Calculated properties

| Formula | Space group | Case | Method | Remark | Result |
|---|---|---|---|---|---|
| 4H-SiC | P63mc | vacancy of C next to interstitial H, on the quasi-cubic site of C, net spin 0 μB at charge +1 and 1 μB at charge 0 | HISS + one-dimensional multiphonon theory with HSE06 coupling | other routes probably dominate; such values missed their lab check badly, and real capture can be far faster | direct multiphonon electron capture cross-section at room temperature, charge state +1 1.8e-18 cm² |
| baddeleyite-type HfO2 | - | complex of O-site C and Hf-site Si, on the O site with 4 Hf neighbours at a mean 2.20 Å, net spin 1 μB at charge +1 and 0 μB at charge 0 | r2SCAN + one-dimensional multiphonon theory with HSE06 coupling | it has rearranged away from the named sites; one charge is never the lowest (negative U); other routes probably dominate; such values missed their lab check badly, and real capture can be far faster | direct multiphonon electron capture cross-section at room temperature, charge state +1 9.1e-17 cm² |
| zinc-blende GaAs | F-43m | interstitial N atom, net spin 1 μB at charge 0 and 0 μB at charge -1 | DD-r2SCAN + one-dimensional multiphonon theory with HSE06 coupling | such values missed their lab check badly, and real capture can be far faster | direct multiphonon electron capture cross-section at room temperature, charge state 0 2.5e-15 cm² |
| α-Al2O3 | R-3c | interstitial Ta, net spin 1 μB at charge +4 and 0 μB at charge +3 | r2SCAN + one-dimensional multiphonon theory with HSE06 coupling | the same atoms are lower as another defect; an unsure charge correction; one vibration describes it poorly; other routes probably dominate; depends on where the coupling is taken; such values missed their lab check badly, and real capture can be far faster | direct multiphonon electron capture cross-section at room temperature, charge state +4 8.2e-20 cm² |
| wurtzite GaN | P6_3mc | complex of Ga-site Be and a vacant Ga site, net spin 2 μB at charge +2 and 1 μB at charge +1 | HISS + one-dimensional multiphonon theory with HSE06 coupling | the same atoms are lower as another defect; such values missed their lab check badly, and real capture can be far faster | direct MPE hole capture cross section at room temperature (initial charge +1) 6.8e-18 cm² |
| diamond cubic Si | Fd-3m | C on Si's site next to S on Si's site, net spin 1 μB at charge +1 and 0 μB at charge 0 | DD-r2SCAN + one-dimensional multiphonon theory with HSE06 coupling | other routes probably dominate; such values missed their lab check badly, and real capture can be far faster | direct multiphonon electron capture cross-section at room temperature, charge state +1 2.3e-21 cm² |
| cassiterite (SnO2) | - | Sn-site Ir, net spin 1 μB at charge +2 and 2 μB at charge +1 | HISS + one-dimensional multiphonon theory with HSE06 coupling | depends on where the coupling is taken; such values missed their lab check badly, and real capture can be far faster | direct MPE hole capture cross section at room temperature (initial charge +1) 4.3e-20 cm² |